## the gas-phase dissociation PO2H⁻ → PO2 + H⁻
ωB97M-V//ωB97X-D3(BJ) results
remark: not checked against measurements
dissociation energy at 0 K: 3.84 eV

## gas-phase dissociation CoCp(C2H4)2⁺ → Co(C2H4)2 + Cp⁺
ωB97M-V//ωB97X-D3(BJ) results
remark: not checked against measurements; the double hybrid and the other functionals disagree; spin-contaminated
dissociation energy at 0 K: 4.77 eV

## the gas-phase dissociation WCpH2⁻ → WH2 + Cp⁻
ωB97M-V//ωB97X-D3(BJ) results
remark: not checked against measurements
dissociation energy at 0 K: 3.36 eV

## the gas-phase dissociation OsO2F⁻ → OsO2⁻ + F
ωB97M-V//ωB97X-D3(BJ) results
remark: not checked against measurements
dissociation energy at 0 K: 4.68 eV

## CF₃CHO + H⁺ dissociation channel of the isolated, rearranged OCH₂CF₃⁺ ion, parent molecule: 2,2,2-trifluoroethoxyl radical
ωB97M-V//ωB97X-D3(BJ) results
remark: not checked against measurements
dissociation energy at 0 K: 6.72 eV

## I⁻ + ZnH dissociation channel of isolated ZnHI⁻
ωB97M-V//ωB97X-D3(BJ) results
remark: not checked against measurements
dissociation energy at 0 K: 0.92 eV

## gas-phase dissociation AsH(iPr)⁻ → AsH + iPr⁻
ωB97M-V//ωB97X-D3(BJ) results
remark: not checked against measurements
dissociation energy at 0 K: 3.61 eV

## O⁻ + CoI₂ dissociation channel of isolated CoOI₂⁻
ωB97M-V//ωB97X-D3(BJ) results
remark: not checked against measurements; unsure, as CCSD(T) disagrees
dissociation energy at 0 K: 4.78 eV